First-principles data

RPBE predicts that diffusion of the interstitial N along the coincidence interface of tetragonal WSi2(110) with Ti-terminated TiN(111) (4:9 heterointerface supercell, azimuthal angle 0.2°, misfit strain of 1.2% and 0.4% accommodated in TiN) (remark: the same calculation in r2SCAN missed its lab check; an idealized interface) has a [-111] migration barrier of 1.88 eV, a migration energy barrier for the in-plane direction perpendicular to [-111] of 1.88 eV, a minimum migration barrier over directions, relative to the bulk value of 1.07 eV and a migration barrier in the easiest direction minus the bulk's, plus the segregation energy of -2.33 eV. DFT (PBEsol) gives diffusion of the pair of substitutional S and a vacancy on Si sites along the (101) twin boundary in MnP-type NiSi (remark: not checked against measurements) a [010] migration barrier of 1.32 eV, a [-101] migration barrier of 1.36 eV, a minimum migration barrier over directions, relative to the bulk value of -0.24 eV and a migration barrier in the easiest direction minus the bulk's, plus the segregation energy of -0.34 eV.